CsBa2O6I (R3) by DFT (PBEsol) (remark: doubtful) => m_h* (harmonic average over directions) 3.600 m0
InSb2AlP3As (Amm2) by HSE06 hybrid DFT (remark: doubtful: it includes the strain energy of another functional's geometry) => ΔH_mix relative to In3AlP3As (Amm2) and Sb3AlP3As (Amm2) 213.0 meV/atom